First-principles data

formula & symmetry & case & theory & remark & result \\
\hline
the gas-phase dissociative ionization e⁻ + CF2Cl2 → CF2Cl⁺ + Cl + 2 e⁻ & - & - & CCSD(T)//ωB97X-D3(BJ) & - & 0 K thermochemical limit for the reaction 11.95 eV \\
InGaZnO4 & P2/m & Sn on Ga's site next to Zn on Ga's site, with its cations ordered, in its lowest form at each charge & DD-r2SCAN & not checked against measurements & relaxation volume of the defect with charge +1, electron chemical potential at the VBM 13.4 Å^3; relaxation volume at charge +1, Fermi level at the bottom of the conduction band 17.1 Å^3 \\
aqueous equilibrium [Ce(H2O)9]⁴⁺ + NH3 ⇌ [Ce(NH3)(H2O)8]⁴⁺ + H2O & - & - & PBE0-D3(BJ)/SMD//B3LYP-D4 with no outer waters & the same calculation in ωB97M-V/SMD missed its lab check; the method's mean absolute error on like measurements is 8.8 log units & log₁₀ K$_{bind}$ (25 °C) 3.7 \\
F-decorated asymmetric Σ75 (3 $\bar{4}$ 0)/(2 $\bar{1}$1 10) grain boundary (52.2°) in bcc W & - & energetically lowest configuration sampled, 2.66 solute atoms per square nanometre & DFT-r2SCAN & not checked against measurements; the solute changed the boundary's structure & Ē_seg per solute atom from the most stable bulk W site, negative if bound -4.40 eV \\
amorphous In-Ga-Zn oxide (In:Ga:Zn = 2:2:1) & - & hydroxyl's O at interstitial H (charge -1; with two electrons trapped on metals) & LAK ΔSCF on r2SCAN geometries & a learned potential made the glass; some sites may ionize in a larger cell; some sites aren't minima in HSE06; some sites include a lasting rearrangement of the glass; most sites are probably less stable than at charge +1 & 1σ scatter in ΔE$_B$(O 1s) over 32 sites 0.50 eV \\
organosilicate glass (SiCOH) with CH3/Si = 2/3 (Si$_{27}$C$_{18}$O$_{45}$H$_{54}$ model) & - & reaction Si-CH3 + NH3 → Si-NH2 + CH4 of one molecule with one Si-CH3 bond, scission of a representative 1.84 Å bond, with 3 O and 1 C around the attacked silicon and 3 H and 1 Si around the leaving carbon, whose other bonds lie 109°, 111° and 113° from it & rev-vdW-DF2 on r2SCAN+rVV10 geometries & not checked against measurements; the glass is a bond-switching model & E(pre-reaction complex) − E(empty glass) − E(free molecule) -0.27 eV \\
gas-phase reaction SiClI3 → SiClI + I2 & - & - & ωB97M-V & spin-contaminated & modulus of the imaginary harmonic frequency of the transition structure 143 cm^-1; shortest Si-I distance in the transition state (breaking bond) 2.610 Å; longest Si-I distance in the transition state (breaking bond) 3.107 Å; TS distance of the nascent I–I bond 3.21 Å \\
wet-etch step in which aqueous HF$_2$⁻ breaks the Si-O bond of the SiO$_2$ cluster model Si(OSiH$_3$)$_2$Cl-OSiH$_3$ & - & 3 additional explicit water molecules, 1 M etchant, associative mechanism & B3LYP-D4/C-PCM & this method missed its lab check & ΔG at 25 °C from the lower to the upper of the two points defining the ωB97M-V barrier 70.5 kJ/mol \\
a 5-atom Rh cluster on bare α-MoO3(010) & - & lowest form found, unreacted with the surface & r2SCAN+rVV10 & this method missed its lab check; an atom lies within the surface & average adatom–adatom binding energy per atom of the cluster, isolated-adatom reference (positive = attractive) 0.38 eV; detachment energy of one atom to an isolated adatom 0.40 eV; ΔE per atom relative to bulk metal 1.92 eV; average energy per atom needed to remove all atoms of the cluster from the surface to vacuum as free atoms 3.87 eV; energy cost of dividing into two surface-bound clusters with 3 and 2 atoms 0.74 eV \\
zinc blende Al0.83Sc0.17N with Y on 4.17% of the cation sites & - & stress-free, one quasi-random Al38Sc8Y2N48 cell & DFT-r2SCAN & not checked against measurements & a 4.491 Å \\
single CO$_2$ molecule on freestanding monolayer h-BN with a pore formed by removing one N atom and its three neighbors and replacing the 6 edge atoms with O & - & at the penetration transition state & r2SCAN+rVV10 & - & maximum guest harmonic frequency in the rigid-sheet approximation 2450 cm^-1; 2nd highest harmonic wavenumber of the guest with the sheet frozen 1364 cm^-1; harmonic frequency of the adsorbate's 3rd highest mode (substrate held fixed) 643 cm^-1; ω$_{harm}$ of the guest (frozen membrane, 4th highest mode) 641 cm^-1; ω$_{harm}$ of the guest (frozen membrane, 5th highest mode) 262 cm^-1; ω$_{harm}$ of the guest (frozen membrane, 6th highest mode) 252 cm^-1 \\
amorphous 1:2:1 indium-gallium-zinc oxide & - & Ga atom (neighbours O at 1.80, 1.87 and 1.92 Å; H at 1.58 Å; nearest metal Zn at 2.93 Å; 1.58 Å from the defect) at an O vacancy holding one H (charge 0; as H on metal; the missing O was bonded to 3 In and 1 Ga; nearest metals Ga at 2.2 Å, In at 2.4 Å, In at 2.5 Å, In at 2.6 Å and Zn at 3.1 Å) & HSE06 on r2SCAN geometries & not checked against measurements; a learned potential made the glass; it may ionize in a larger cell; this method's Ga and In couplings were 30 to 70% too small in two measured radicals; the isotropic part lacks core polarization; this form is never the stable one in HSE06 & Ga-69 isotropic HFCC 66.9 MHz; smallest-magnitude ⁶⁹Ga A-tensor principal value 61.7 MHz; intermediate-magnitude principal value of the ⁶⁹Ga hyperfine tensor 62.2 MHz; largest-magnitude principal component of the gallium-69 hyperfine interaction 76.7 MHz \\
monoclinic ZrO$_2$ & P2$_1$/c, monoclinic & Si$_{Zr}$ defect, spin state with total moment 1 μB for defect charge +1 and 0 μB for defect charge 0, metastable form of the defect at charge +1 & HISS & this method missed its lab check & charge-state transition level (0/+) referenced to the VBM 1.20 eV; donor ionization energy (0/+) 4.93 eV \\
dissociation of adsorbed MoCl$_4$ into adsorbed MoCl$_3$ and Cl on C$_2$H$_5$-precovered Mo(110) (3.6 C$_2$H$_5$ per nm²) & - & in-plane cell area 1.12 nm² & harmonic transition-state theory on r2SCAN+rVV10//rev-vdW-DF2 & the same calculation in rev-vdW-DF2 missed its lab check on clean surfaces' barriers; may be too fast, as any rise to the separated fragments isn't counted; further bonds break past the saddle & log10 of the unblocked reaction probability per gas-surface encounter at 300 °C (no blocking by the layer) 0.0 \\
Ge(100)-2×1 with both atoms of every dimer capped by a single H & - & reaction Ge-H* + AlMe3 → Ge-AlMe2* + CH4 (ligand exchange on a hydrogen-ended surface), A = 1.28 nm² per surface cell & r2SCAN+rVV10 & - & zero-point vibrational contribution to the activation energy out of the adsorbed precursor state -0.01 eV; zero-point energy correction to the transition-state energy relative to the separated reactants 0.03 eV; ZPE correction to the adsorption energy of the unreacted adsorbed state 0.05 eV; ZPE(separated products) − ZPE(separated reactants) 0.11 eV \\
Si-substituted ZrO$_2$ with the tetragonal P42/nmc structure and an Si cation fraction of 6.25% & - & coherent with the (111) plane of the polar phase at +1% biaxial strain, in its own most stable orientation, one SQS supercell (Zr$_{30}$Si$_2$O$_{64}$) & DFT (LDA) & not checked against measurements & mean high-frequency relative permittivity 5.41 \\